{"formula": "K₂TiBr₄I₂", "sg": "C2/m", "case": "pressurized to 6 GPa", "xc": "HSE06", "calculated band gap [eV]": 2.0}
{"formula": "anti-K2NiF4-type Ca₄Bi₂O", "case": "applied [001]–[100] shear of +3.6%", "xc": "DD-r2SCANH", "calculated band gap [eV]": 1.5}
{"formula": "C₃H₅N₃O₈", "sg": "Cmc2₁", "case": "pressurized to 8 GPa", "xc": "HISS", "calculated band gap [eV]": 6.3}
{"formula": "IrCo2Cu2Al5", "sg": "C2/m", "xc": "LDA", "calculated band gap [eV]": 0.0}
{"formula": "ZrIrNiSn", "sg": "R3m", "case": "[112̄0] axis strained by +2.4%, remaining dimensions unchanged", "xc": "PBEsol", "calculated band gap [eV]": 0.0}
{"formula": "Zr2Pd2InAs", "sg": "I-42d", "xc": "DD-r2SCANH", "calculated band gap [eV]": 0.7}
{"formula": "C₅H₄N₂O₃S₂", "sg": "P1̄", "case": "biaxially strained by -3.6% in the (001) plane", "xc": "HSE06+D3(BJ)", "calculated band gap [eV]": 3.0}
{"formula": "Sr₂SnI₆", "sg": "R3̄m", "case": "pressurized to 2 GPa", "xc": "HLE17", "calculated band gap [eV]": 2.6}
{"formula": "Mn₂MoS₂Se₄", "sg": "P3m1", "xc": "HSE06", "calculated band gap [eV]": 0.0}
{"formula": "In₄P₂BiSb", "sg": "Pmm2", "case": "-1% uniaxial strain parallel to [100]", "xc": "PBEsol", "calculated band gap [eV]": 0.0}
{"formula": "Co2FeAl4", "sg": "I4mm", "xc": "r2SCAN", "calculated band gap [eV]": 0.0}
{"formula": "Cd₃SnSi₂O₈", "sg": "C2/m", "xc": "HSE06", "calculated band gap [eV]": 2.7}